r2SCAN ΔSCF on r2SCAN+rVV10 geometries gives a surface Cu atom (bonded to 9 Cu, and to O of the adsorbate; 0.1 Å above the adsorbate-free surface's top heavy atom; one of 2 alike) beside intact adsorbed Ti(OMe)4 on clean Cu(111) (surface coverage 1.14 nm⁻²) (remark: its lab check passed, but had no case like this) a BE(Cu 2p3/2) relative to the Fermi edge with single-line experimental calibration of 932.52 eV, a Cu 2p3/2 binding energy shift relative to the substrate peak of -0.28 eV, an initial-state Cu 2p3/2 chemical shift referenced to the substrate signal of -0.22 eV and a ΔBE_final(Cu 2p3/2) vs. substrate peak of -0.06 eV.